Crystal	Symmetry	System	Theory	Remark	Result
SrAgBiSe3	P2_1/m	hafnium atom occupying a bismuth lattice site, 1 in 4	PBEsol	doubtful	total spin moment m_s of the cell 0.180 μB; largest single-site spin moment (m_max) 0.069 μB
RbCrSe2	R3m	neutral selenium-site vacancy (site 1 of 2), 28-atom cell	LDA	-	total spin moment m_s of the cell 23 μB; largest single-site spin moment (m_max) 3.645 μB
FeCuO3	R-3	neutral copper-on-iron antisite defect, 40-atom cell	PBEsol	not the ground state; doubtful: the moment doesn't fit the electron count, so bands are partly filled on this k-mesh	total spin moment m_s of the cell 16.31 μB; largest single-site spin moment (m_max) 1.799 μB
Mg2TiO4	Pbam	neutral magnesium-on-titanium antisite defect, 28-atom cell	r2SCAN+D3(BJ)	-	total spin moment m_s of the cell 1.924 μB; largest single-site spin moment (m_max) 0.256 μB
BaCeN2	P6_3/mmc	neutral interstitial nitrogen, 32-atom cell	PBEsol	-	total spin moment m_s of the cell 1 μB; largest single-site spin moment (m_max) 0.090 μB
monazite-type SrSeO4	-	scandium atom occupying a strontium lattice site, 1 in 4	r2SCAN	-	total spin moment m_s of the cell 1 μB; largest single-site spin moment (m_max) 0.339 μB
ZnAt2	I-42d	neutral At-on-Zn antisite, 30-atom cell	r2SCAN	-	total spin moment m_s of the cell 3 μB; largest single-site spin moment (m_max) 0.990 μB
pyrochlore Eu2Sn2O7	-	nitrogen atom occupying an oxygen lattice site (next to 4 Eu), 1 in 28	HSE06	-	total spin moment m_s of the cell 47 μB; largest single-site spin moment (m_max) 5.969 μB
Ba2IrCuO6	Fm-3m	silver atom occupying a copper lattice site, 1 in 4	HSE06	doubtful	total spin moment m_s of the cell 10 μB; largest single-site spin moment (m_max) 1.654 μB
CaCrF5	C2/c	lutetium atom occupying a calcium lattice site, 1 in 4	r2SCAN+rVV10	-	total spin moment m_s of the cell 13 μB; largest single-site spin moment (m_max) 2.625 μB
scheelite-type LuVO4	-	strontium atom occupying a lutetium lattice site, 1 in 4	BEEF-vdW	-	total spin moment m_s of the cell 1 μB; largest single-site spin moment (m_max) 0.132 μB
half-Heusler TiPtGe	F-43m	lithium atom occupying a platinum lattice site, 1 in 8	TASK	-	total spin moment m_s of the cell 1 μB; largest single-site spin moment (m_max) 0.141 μB
Cs2NaAsBr6	Fm-3m	neutral bromine-site vacancy, 30-atom cell	r2SCAN+rVV10	-	total spin moment m_s of the cell 1 μB; largest single-site spin moment (m_max) 0.507 μB
Mg2ZnO3	I4/mmm	phosphorus atom occupying an oxygen lattice site (next to 2 Mg and 4 Zn), 1 in 15	PBEsol	doubtful	total spin moment m_s of the cell 0.500 μB; largest single-site spin moment (m_max) 0.121 μB
Mg2PbMnO6	R3	neutral Mg vacancy (site 2 of 2), 40-atom cell	EV93	-	total spin moment m_s of the cell 10 μB; largest single-site spin moment (m_max) 2.629 μB
ferroelectric LiNbO3	R3c	arsenic atom occupying a lithium lattice site, 1 in 8	r2SCAN	doubtful: the moment doesn't fit the electron count, so bands are partly filled on this k-mesh	total spin moment m_s of the cell 0.741 μB; largest single-site spin moment (m_max) 0.129 μB
Fr2PdF4	P4/mmm	Cu substituting for Pd, 1 in 4	r2SCAN+D3(BJ)-ATM	-	total spin moment m_s of the cell 1 μB; largest single-site spin moment (m_max) 0.739 μB
altaite (PbTe)	-	palladium atom occupying a lead lattice site, 1 in 16	AM05	doubtful	total spin moment m_s of the cell 0.489 μB; largest single-site spin moment (m_max) 0.133 μB
In2Si2O7	C2/m	Pt substituting for In, 1 in 6	r2SCAN+D3(BJ)-ATM	-	total spin moment m_s of the cell 1 μB; largest single-site spin moment (m_max) 0.602 μB
β-Si3N4	P63/m	Cd substituting for Si, 1 in 18	HLE16	-	total spin moment m_s of the cell 1.999 μB; largest single-site spin moment (m_max) 0.587 μB
MgHgZn2Se4	I-42m	Cu substituting for Zn, 1 in 8	LDA	doubtful	total spin moment m_s of the cell 0.276 μB; largest single-site spin moment (m_max) 0.085 μB
Cd2HgZn2Se5	R3m	P substituting for Se (next to 3 Cd and 1 Zn), 1 in 20	BEEF-vdW	doubtful: the moment doesn't fit the electron count, so bands are partly filled on this k-mesh	total spin moment m_s of the cell 0.553 μB; largest single-site spin moment (m_max) 0.106 μB
TiMnO4	P2/c	neutral manganese-on-titanium antisite defect, 24-atom cell	r2SCAN+rVV10	not the ground state	total spin moment m_s of the cell 15 μB; largest single-site spin moment (m_max) 2.652 μB
KVS2O8	R-3	neutral oxygen-site vacancy (4-fold site), 36-atom cell	PBEsol	-	total spin moment m_s of the cell 6 μB; largest single-site spin moment (m_max) 1.602 μB
Bi3Te2Se	P-3m1	molybdenum atom occupying a bismuth lattice site (site 2 of 3), 1 in 18	r2SCAN+rVV10	-	total spin moment m_s of the cell 3 μB; largest single-site spin moment (m_max) 2.370 μB
rhombohedral In2O3	-	calcium atom occupying an indium lattice site, 1 in 16	PBEsol	-	total spin moment m_s of the cell 1 μB; largest single-site spin moment (m_max) 0.071 μB
Zn-kapellasite (H6Cu3ZnO6Cl2)	-	neutral zinc-on-copper antisite defect, 36-atom cell	PBEsol	-	total spin moment m_s of the cell 5 μB; largest single-site spin moment (m_max) 0.634 μB
LiCaUF8	I-4	oxygen atom occupying a fluorine lattice site (3-fold site), 6.25% O	PBEsol	-	total spin moment m_s of the cell 1 μB; largest single-site spin moment (m_max) 0.829 μB
NpSbTe	P4/nmm	neutral neptunium-site vacancy, 24-atom cell	PBEsol	doubtful	total spin moment m_s of the cell 25.05 μB
Mo2SSe2Te	-	bromine atom occupying a sulfur lattice site in a sheet, 25% Br	mTASK	-	total spin moment m_s of the cell 1 μB; largest single-site spin moment (m_max) 0.831 μB
Ba4CoTaO8	Cmmm	cesium atom occupying a barium lattice site (site 2 of 2), 1 in 12	PBEsol	-	total spin moment m_s of the cell 4.997 μB; largest single-site spin moment (m_max) 1.814 μB
Cs2MoOBr5	I4mm	F substituting for O, 1 in 4	PBEsol	-	total spin moment m_s of the cell 5 μB; largest single-site spin moment (m_max) 1.100 μB